Computed values

At the vdW-DF2 level, VSnO4 (Cmmm) shows a net spin moment of 0.2 Bohr magnetons per atom.

According to r²SCAN, the neutral N interstitial (Nᵢ) in ZnPtIrMg (F4̄3m) (32-atom cell) has a mean density of states in a window of roughly ±0.4 eV centred on E_F of 0.333 states/eV per atom.

At the HSE06 level, the (010) surface of V4Cr3 (Cm) (5.8 Å film) (remark: doubtful: it includes the strain energy of another functional's geometry) shows a surface formation energy of 3.3 J/m2.

At the HSE06 level, the (100) face of Ruddlesden-Popper strontium orthotitanate (I4/mmm) (5.8 Å film) shows an ionization potential of 4.6 eV.